Computed values

| crystal | symmetry | system | functional | result |
|---|---|---|---|---|
| TaV5C3 | C2/m | (010) surface | DFT (r2SCAN) | work function 3.46 eV |
| In2AgAsTe2 | I-4m2 | - | the study of doping limits (r2SCAN, against HSE06's band edges) | n-type doping limit below the conduction-band bottom -0.33 eV; p-type doping limit above the valence-band top 0.09 eV; lower doping limit -0.33 eV |
| NbCu2YSr2O8 | P4/mmm | - | r2SCAN+U | shear modulus 78 GPa; Young's modulus 199 GPa |
| GaSc2Te | Cmcm | neutral gallium vacancy (VGa) | DFT-PBEsol | change of the net moment by a vacancy 0.00 μB |